First-principles data

Ca2AuGa in Amm2 by r2SCAN -> density of states at the Fermi level with spin-orbit coupling 0.74 per eV per atom
LaRh2Sn in P6_3/mmc by r2SCAN -> density of states at the Fermi level with spin-orbit coupling 0.56 per eV per atom
CrAg3Au12 in P4/mmm by r2SCAN -> density of states at the Fermi level with spin-orbit coupling 0.31 per eV per atom
LiTb5Sn3 in P63/mcm by r2SCAN (remark: 4f levels left out) -> density of states at the Fermi level with spin-orbit coupling 0.59 per eV per atom
Ca2InBiSb in P2_1/m by r²SCAN+rVV10 -> density of states at the Fermi level with spin-orbit coupling 0.17 per eV per atom
CaSc3Pt4 in P4/mmm by r2SCAN -> density of states at the Fermi level with spin-orbit coupling 0.51 per eV per atom, cohesive energy with SOC 5.50 eV atom⁻¹
Au2Ga3Al in P-4m2 by r2SCAN -> density of states at the Fermi level with spin-orbit coupling 0.30 per eV per atom
La5Au4Zn in P4/mmm by r2SCAN -> density of states at the Fermi level with spin-orbit coupling 0.76 per eV per atom
Li2YTl in Fm-3m by r2SCAN -> density of states at the Fermi level with spin-orbit coupling 0.21 per eV per atom
Pd6AgAu in C2/m by r2SCAN -> density of states at the Fermi level with spin-orbit coupling 1.14 per eV per atom
FeAuSb6 in C2/m by r²SCAN+rVV10 -> density of states at the Fermi level with spin-orbit coupling 0.38 per eV per atom
CsAuBi2 in P2/m by r²SCAN+rVV10 -> density of states at the Fermi level with spin-orbit coupling 0.32 per eV per atom
La5YBi6 in C2/m by r²SCAN+rVV10 -> density of states at the Fermi level with spin-orbit coupling 0.17 per eV per atom
VTe2 in R-3m by r²SCAN+rVV10 -> density of states at the Fermi level with spin-orbit coupling 0.15 per eV per atom
Mg2Ir3Ga2 in R-3m by r2SCAN -> density of states at the Fermi level with spin-orbit coupling 0.49 per eV per atom
Co2Rh4Ir3 in C2/m by r2SCAN -> density of states at the Fermi level with spin-orbit coupling 1.02 per eV per atom, cohesive energy with SOC 5.48 eV atom⁻¹
Sc2IrGe in P2_1/m by r2SCAN -> density of states at the Fermi level with spin-orbit coupling 0.48 per eV per atom
AuTlSb in Pna2_1 by r²SCAN+rVV10 -> density of states at the Fermi level with spin-orbit coupling 0.18 per eV per atom
Cs4NaAu3 in Pmm2 by r2SCAN -> density of states at the Fermi level with spin-orbit coupling 0.26 per eV per atom
La2AuZn4Ga3 in P-4m2 by r2SCAN -> density of states at the Fermi level with spin-orbit coupling 0.35 per eV per atom
Hf4Ni3Pd in Pmm2 by r2SCAN -> density of states at the Fermi level with spin-orbit coupling 0.61 per eV per atom
Mg5Au4 in P6_3/mcm by r2SCAN -> density of states at the Fermi level with spin-orbit coupling 0.26 per eV per atom
Ba2Sn5Ge in I4mm by r2SCAN -> density of states at the Fermi level with spin-orbit coupling 0.41 per eV per atom
Ti2Ru3Sn in P4/mmm by r2SCAN -> density of states at the Fermi level with spin-orbit coupling 0.21 per eV per atom
La2AuSn in P2_1/m by r2SCAN -> density of states at the Fermi level with spin-orbit coupling 0.92 per eV per atom
FeNbTe5 in Cmcm by r²SCAN+rVV10 -> density of states at the Fermi level with spin-orbit coupling 0.31 per eV per atom
ZrAuAl in P-62m by r2SCAN -> density of states at the Fermi level with spin-orbit coupling 0.32 per eV per atom
Sc2Pd4ZnSn in R-3m by r2SCAN -> density of states at the Fermi level with spin-orbit coupling 0.34 per eV per atom
Ca6Pt3Ag in P21/m by r2SCAN -> density of states at the Fermi level with spin-orbit coupling 0.47 per eV per atom
Ti2Mn2Ir2ZnAl in P-4m2 by r2SCAN -> density of states at the Fermi level with spin-orbit coupling 0.68 per eV per atom, cohesive energy with SOC 4.82 eV atom⁻¹
UPb3 in Pm-3m by r2SCAN -> density of states at the Fermi level with spin-orbit coupling 0.65 per eV per atom
AuGeAs2 in I-42d by r2SCAN -> density of states at the Fermi level with spin-orbit coupling 0.41 per eV per atom